Calculated properties

1. Al5PAs3Sb (C2), C2 order with 50% unlike pairs: PBEsol+D3(BJ) energy relative to the Imm2 ordering with 20% unlike pairs -3.180 meV atom⁻¹